Calculated properties

Compound	Space group	System	Method	Remark	E_vac − E_CBM [eV]
Sr2ScGaTe5	Cmc21	(010)-oriented surface, terminated by ScTe over Te, from the bulk band edges	HSE06	-	4.10
Ag3FeF8	P1	(110)-oriented surface, terminated by Ag over F, from the bulk band edges	HSE06	-	6.86
C3H12NNaO8P2	P-1	(001)-oriented surface, terminated by H over O (out of HO), H (out of HO), HO and 2 H, from the bulk band edges	r2SCAN+rVV10	-	-0.01
C10H18MnN2O8	P21/c	(010) surface, ending in 2 H (out of 3 H) over CH (out of CH2O), H, HN, CH, HO (out of CH2O), CO, H (out of 3 H) and CO2, from the bulk band edges	HSE06	-	0.93
BaCaVO(PO4)2	P21/c	(10-2) surface, ending in Ba over O, from the bulk band edges	r2SCAN+U	-	2.22
trigonal Cr2S3	-	(2-1-14)-oriented surface, terminated by 3 S over 4 Cr, from the bulk band edges	HSE06	-	4.80
BaP10	Cmc21	(011) surface, ending in 2 P over P, from the bulk band edges	r²SCAN	-	4.36
Ca2NiRuO6	C2/m	(001) surface, ending in O over Ca, from the bulk band edges	r²SCAN	-	4.46
Bi6Cr2O15	Ccc2	(010)-oriented surface, terminated by O over Bi, from the bulk band edges	HSE06	-	3.65
C14H20CuN4O12Zn	P-1	(-111)-oriented surface, terminated by H over H, O, H2O2, H and C2H, from the bulk band edges	r2SCAN+rVV10	-	3.42
MgZrNi2Bi2	I-42d	(001)-oriented surface, terminated by MgZrBi2 over 2 Ni, from the bulk band edges	r²SCAN	-	3.37
Sc3WO7	C2221	(110)-oriented surface, terminated by half a layer of O over 2 O, O, Sc2W2, O, 2 O, 2 O and 2 O, from the bulk band edges	r2SCAN+U	-	4.25
BaPr2MnS5	I4/mcm	(001)-oriented surface, terminated by half a layer of BaMn over 2 S, from the bulk band edges	HSE06	4f levels left out	1.93
Ge7Si25	P1	(001) surface, ending in GeSi3 over Ge2Si2, GeSi3 and GeSi3, from the bulk band edges	r²SCAN	-	4.22
defect zinc-blende Si3P4	-	(100)-oriented surface, terminated by 2 P over 2 Si, from the bulk band edges	HSE06	-	5.00
CdGaPS	R3m	(11-20)-oriented surface, terminated by CdGaPS over CdGaPS, from the bulk band edges	HSE06	-	3.90
CuMoF6	P-1	(011)-oriented surface, terminated by half a layer of Cu over F, from the bulk band edges	r2SCAN+U	-	6.46
tetragonal perovskite SrHfO3	-	(110)-oriented surface, terminated by Sr2O2 over O, from the bulk band edges	HSE06	-	-0.43
Ba3Ir(CN)3	P63/m	(11-20)-oriented surface, terminated by N (out of BaN) over Ba, N, C, Ba (out of BaN) and BaCN, from the bulk band edges	r²SCAN	-	1.36
SmSF	P4/nmm	(100) surface, ending in half a plane of SmSF over SmSF, from the bulk band edges	HSE06	4f levels left out	3.90
Sc6MoO12	R-3	(11-20)-oriented surface, terminated by Sc over O, O, Sc and O, from the bulk band edges	HSE06	-	2.08
Ba3Sb2O	Pbam	(100)-oriented surface, terminated by O over Ba, from the bulk band edges	r2SCAN+rVV10	-	1.26
Cu2ZnSiTe2Se2	C2	(001)-oriented surface, terminated by half a layer of Zn over Te, from the bulk band edges	r²SCAN	-	4.22
ScSb3Te6	R-3m	(0001)-oriented surface, terminated by Te over 3 Te, from the bulk band edges	r2SCAN+rVV10	-	4.49